[r2SCAN+rVV10] 4-atom platinum cluster on the bare (110) surface of rutile TiO2, most stable three-dimensional or standing geometry (remark: depends on the slab's thickness): shortest Pt-Pt bond length in the cluster = 2.48 Å, shortest adsorbate–O(surface) distance = 2.08 Å, net atomic charge summed over the cluster, Bader method = 0.35 e, net Hirshfeld spin moment of the cluster = 1.8 μ_B, energy to detach the cluster from the support with its shape held frozen (positive if bound) = 5.62 eV